Computed values

At the r²SCAN level, Y3Pd2Al7 (R-3m) shows a real part of the dielectric function at 633 nm of 5.7 and an imaginary relative permittivity (2nk) at 633 nm of 19.

According to r²SCAN, cubic BaPtP (P2$_1$3, cubic) has a real part of the dielectric function at 633 nm of 9.7 and an imaginary relative permittivity (2nk) at 633 nm of 9.9.

According to r²SCAN, tetragonal ordered CaIr$_2$Sn$_{0.5}$Ge$_{1.5}$ (P$\bar{4}$m2, tetragonal) has a real part of the dielectric function at 633 nm of -5.4 and an imaginary relative permittivity (2nk) at 633 nm of 16.

At the r2SCAN+rVV10 level, monoclinic La$_6$AsP$_2$Se$_3$ (C2/m, monoclinic) shows a real part of the dielectric function at 633 nm of 4.9 and an imaginary relative permittivity (2nk) at 633 nm of 0.98.